NiAg (space group Cmmm) by PBEsol → mean Fermi speed 3.147 10⁵ m/s, largest local magnetic moment (spin contribution) 0.245 Bohr magnetons
LaYAl₂O₆ (space group R32), +1.5% biaxial strain in the (10-10) plane by r2SCAN → average volume per atom 11 Å³ per atom